DFT results

Ni substituting for W adjacent to V_Se in free-standing monolayer 2H-WSe2 by rev-vdW-DF2 (remark: not checked against measurements) -> E_bind (neutral pair from neutral constituents, positive means attraction) 1.46 eV
Cr_Mo + H adatom pair in a suspended 2H-MoSe2 monolayer by r²SCAN+rVV10 (remark: the same atoms are lower as another defect; not checked against measurements) -> E_bind (neutral pair from neutral constituents, positive means attraction) 0.83 eV
adjacent Fe_Mo–O_S complex in free-standing monolayer 2H-MoS2 by rev-vdW-DF2 (remark: not checked against measurements) -> E_bind (neutral pair from neutral constituents, positive means attraction) -0.23 eV
substitutional Te at one S site next to a vacant S site in the same S plane of freestanding single-layer 2H-WS2 by DFT-HSE06 (remark: not checked against measurements) -> E_bind (neutral pair from neutral constituents, positive means attraction) 0.06 eV